Crystal & System & Theory & Remark & Result \\
\hline
gas-phase reaction Li(dmap) → Li + dmap & dmap: 1-dimethylamino-2-propoxo & CCSD(T)//PBE0-D3(BJ) & not checked against measurements & bond dissociation enthalpy at 298 K 431.4 kJ/mol \\
the gas-phase reaction CoCp(C4H6) → Co(C4H6) + Cp & C4H6: butadiene & PBE0-D3(BJ) & not checked against measurements; a ground state's spin is unsure & bond dissociation enthalpy at 298 K 363.2 kJ/mol; entropy change of the reaction at 298 K and 1 bar 220 J/(mol K) \\
gas-phase reaction TeCl(hmds) → TeCl + hmds & hmds: bis(trimethylsilyl)amido & r2SCAN-D4//PBE0-D3(BJ) & not checked against measurements; spin-orbit coupling is treated only roughly & bond dissociation enthalpy at 298 K 235.0 kJ/mol \\
the gas-phase reaction SnMeF3 → SnF3 + Me & - & r2SCAN-D4//PBE0-D3(BJ) & - & bond dissociation enthalpy at 298 K 271.4 kJ/mol \\
gas-phase reaction TeH(OEt) → TeH + OEt & - & r2SCAN-D4//PBE0-D3(BJ) & not checked against measurements; spin-orbit coupling is treated only roughly & bond dissociation enthalpy at 298 K 182.0 kJ/mol \\
gas-phase reaction GaMeCl2 → GaCl2 + Me & - & ωB97M(2)//PBE0-D3(BJ) & not checked against measurements & bond dissociation enthalpy at 298 K 321.2 kJ/mol \\
gas-phase reaction LaCp2H → LaCp2 + H & - & r2SCAN-D4//PBE0-D3(BJ) & not checked against measurements & bond dissociation enthalpy at 298 K 276.6 kJ/mol \\
gas-phase reaction TiCp(OMe)3 → TiCp(OMe)2 + OMe & - & ωB97M-V//PBE0-D3(BJ) & not checked against measurements; unsure, as CCSD(T) disagrees & bond dissociation enthalpy at 298 K 325.5 kJ/mol; ΔG$_{r}$ at 298 K and 1 bar 274 kJ/mol; ΔG$_{r}$ at 500 K and 1 bar 238 kJ/mol; ΔG$_{r}$ at 700 K and 1 bar 202 kJ/mol \\
the gas-phase reaction GeH2F2 → GeH2F + F & - & ωB97M-V//PBE0-D3(BJ) & - & bond dissociation enthalpy at 298 K 534.5 kJ/mol; ΔG$_{r}$ at 298 K and 1 bar 491 kJ/mol; ΔG$_{r}$ at 500 K and 1 bar 462 kJ/mol; ΔG$_{r}$ at 700 K and 1 bar 432 kJ/mol \\
gas-phase reaction HfCl4(NCMe) → HfCl4 + MeCN & NCMe: acetonitrile & PBE0-D3(BJ) & not checked against measurements & bond dissociation enthalpy at 298 K 66.7 kJ/mol; entropy change of the reaction at 298 K and 1 bar 135 J/(mol K) \\
gas-phase reaction Sc(NHMe)3 → Sc(NHMe)2 + NHMe & - & ωB97M-V//PBE0-D3(BJ) & not checked against measurements & bond dissociation enthalpy at 298 K 389.9 kJ/mol; ΔG$_{r}$ at 298 K and 1 bar 340 kJ/mol; ΔG$_{r}$ at 500 K and 1 bar 304 kJ/mol; ΔG$_{r}$ at 700 K and 1 bar 269 kJ/mol \\
gas-phase reaction CH4 → CH3 + H & - & ωB97M-V//PBE0-D3(BJ) in PySCF & - & bond dissociation enthalpy at 298 K 439.0 kJ/mol \\
gas-phase reaction AlMeCl2(thf) → AlMeCl2 + THF & thf: tetrahydrofuran & ωB97M(2)//PBE0-D3(BJ) & this method missed its lab check & bond dissociation enthalpy at 298 K 132.7 kJ/mol \\
gas-phase reaction WCl5(NH2) → WCl4(NH2) + Cl & - & r2SCAN-D4//PBE0-D3(BJ) & - & bond dissociation enthalpy at 298 K 215.2 kJ/mol \\
gas-phase reaction RhCp(CO)(NMe3) → RhCp(NMe3) + CO & - & CCSD(T)//PBE0-D3(BJ) & not checked against measurements & bond dissociation enthalpy at 298 K 226.0 kJ/mol \\
gas-phase reaction BMe2(NMe2) → BMe2 + NMe2 & - & CCSD(T)//PBE0-D3(BJ) & not checked against measurements & bond dissociation enthalpy at 298 K 520.2 kJ/mol \\
the gas-phase reaction SeMeF → SeMe + F & - & r2SCAN-D4//PBE0-D3(BJ) & - & bond dissociation enthalpy at 298 K 335.9 kJ/mol \\
gas-phase reaction Si(NEtMe)(OMe)3 → Si(NEtMe)(OMe)2 + OMe & - & ωB97M-V//PBE0-D3(BJ) & not checked against measurements & bond dissociation enthalpy at 298 K 514.1 kJ/mol; ΔG$_{r}$ at 298 K and 1 bar 460 kJ/mol; ΔG$_{r}$ at 500 K and 1 bar 422 kJ/mol; ΔG$_{r}$ at 700 K and 1 bar 384 kJ/mol \\
the gas-phase reaction W(NtBu)2(NH2)2 → W(NtBu)2(NH2) + NH2 & - & ωB97M(2)//PBE0-D3(BJ) & not checked against measurements & bond dissociation enthalpy at 298 K 401.3 kJ/mol \\
the gas-phase reaction WMeCl5 → WCl5 + Me & - & CCSD(T)//PBE0-D3(BJ) & spin-orbit coupling is treated only roughly & bond dissociation enthalpy at 298 K 97.8 kJ/mol \\
gas-phase reaction GaEt3(NH3) → GaEt3 + NH3 & - & ωB97M(2)//PBE0-D3(BJ) & this method missed its lab check & bond dissociation enthalpy at 298 K 68.0 kJ/mol \\
the gas-phase reaction SiFCl3 → SiFCl2 + Cl & - & ωB97M-V//PBE0-D3(BJ) & - & bond dissociation enthalpy at 298 K 475.1 kJ/mol; ΔG$_{r}$ at 298 K and 1 bar 430 kJ/mol; ΔG$_{r}$ at 500 K and 1 bar 399 kJ/mol; ΔG$_{r}$ at 700 K and 1 bar 369 kJ/mol \\
gas-phase reaction SnMe3(SiMe3) → SnMe3 + SiMe3 & - & ωB97M(2)//PBE0-D3(BJ) & - & bond dissociation enthalpy at 298 K 288.6 kJ/mol \\
gas-phase reaction SiCl4(NHMe2) → SiCl4 + HNMe2 & - & CCSD(T)//PBE0-D3(BJ) & not checked against measurements & bond dissociation enthalpy at 298 K 19.5 kJ/mol \\